crystal  space group  theory  remark  result
osmium tetracarbonyl dichloride (OsC4O4Cl2)  #136  r2SCAN+rVV10  -  energy above hull 148 meV/atom; cohesive energy 5.64 eV/atom; density 3.29 g/cm³; formation energy with spin-orbit coupling -0.777 eV/atom
La3Cu4Ga2  #12  r2SCAN meta-GGA  -  permittivity at 633 nm (ε1) -8.9; permittivity at 633 nm (ε2) 17
Y2NiAs  #38  r2SCAN meta-GGA  -  elastic constant (C44) 50.5 GPa; elastic constant (C55) 59.5 GPa; elastic constant (C66) 70.1 GPa
Y4BiSb3  Pm-3m  r2SCAN+rVV10  -  energy of formation -1.33 eV/atom
IrI2Cl  #12  HSE06 hybrid DFT  -  calculated least direct gap 2.37 eV; calculated band gap with spin-orbit coupling 2.25 eV; calculated least direct gap with spin-orbit coupling 2.34 eV
PbRhH2F8  #12  r2SCAN+rVV10  -  nearest neighbours (H–F) 0.99 Å; nearest neighbours (Rh–F) 1.90 Å; nearest neighbours (Pb–F) 2.46 Å
MgMnPd2  P4/mmm  r2SCAN meta-GGA  -  energy of formation -0.60 eV/atom
Sc10In3Te3  P-62m  r2SCAN meta-GGA  -  plasma frequency 1.46 eV; rms Fermi velocity 2.02 ×10⁵ m/s; resistivity times mean free path 51.1 ×10⁻¹⁶ Ω m²; lowest plasma frequency 1.25 eV; highest plasma frequency 1.80 eV; resistivity times mean free path along best axis 34.6 ×10⁻¹⁶ Ω m²
Bi4Te3Se3  R3m  r2SCAN+rVV10  -  bulk modulus 31 GPa
C12H15ClFN  P21  r2SCAN+rVV10  -  quadrupole coupling size (Cl) 4.79 MHz; highest NQR line (Cl) 2.41 MHz; field gradient Vzz (F) 27.4 ×10²¹ V/m²; field gradient's asymmetry (F) 0.18
Ti3V2Mo3  #71  r2SCAN meta-GGA  -  unscreened plasma energy of free electrons 4.94 eV; least unscreened plasma energy over polarisations 4.18 eV; lowest plasmon 10.79 eV; plasmonic quality −ε1/ε2 at 633 nm 0.06; sunlight absorbed by an opaque piece 34 %; daylight through a 10 nm film 17 %
MgGaAlF6  #149  r2SCAN meta-GGA  -  bulk modulus 45 GPa
SrAu3Sn  #107  r2SCAN meta-GGA  -  resistivity times mean free path along worst axis 22.6 ×10⁻¹⁶ Ω m²
LaNi2Pt3  #191  r2SCAN meta-GGA  -  energy of formation -0.71 eV/atom
CaCm2H8  Immm  r2SCAN meta-GGA  -  nearest neighbours (H–H) 2.21 Å; nearest neighbours (Ca–H) 2.25 Å; nearest neighbours (Cm–H) 2.26 Å
Sr4Pd4Si3  #15  r2SCAN meta-GGA  -  mean Bader basin volume (Sr) 19.2 Å³; mean Bader basin volume (Pd) 25.5 Å³; mean Bader basin volume (Si) 23.0 Å³
Rb2U2PuTe6  #12  r2SCAN+rVV10  -  hole mass (along b) 2.0 m_e; hole mass (along a) 3.5 m_e
Ba2Au5Ga5  #38  r2SCAN meta-GGA  -  calculated band gap with spin-orbit coupling 0.00 eV
La8CoPdPt2  P2/m  r2SCAN meta-GGA  -  calculated band gap 0.00 eV
Ca3Mg2  #43  r2SCAN meta-GGA  -  calculated band gap 0.00 eV
C4H6FKN2O6S  #2  r2SCAN+rVV10  -  electrons per atom (filled shells, N 2p) 3.8; band centre from the valence band top (filled shells, N 2p) -5.24 eV; electrons per atom (filled shells, H 1s) 0.5; band centre from the valence band top (filled shells, H 1s) -6.09 eV; electrons per atom (filled shells, S 3p) 1.5; band centre from the valence band top (filled shells, S 3p) -5.98 eV
Ba2AlGe2  #12  r2SCAN meta-GGA  -  nearest neighbours (Al–Ge) 2.44 Å; nearest neighbours (Ba–Ge) 3.44 Å
Sn2(BF4)F3  #62  r2SCAN+rVV10  -  nearest neighbours (B–F) 1.40 Å; nearest neighbours (Sn–F) 2.10 Å
Sc6NiBi2  #189  r2SCAN meta-GGA  metallic, and in good metals electrons carry most of the heat  bulk over shear modulus 1.74; longitudinal sound speed 4.61 km/s; transverse sound speed 2.63 km/s; mean sound speed 2.93 km/s; Debye temperature 307 K; minimum lattice thermal conductivity 0.68 W/(m K)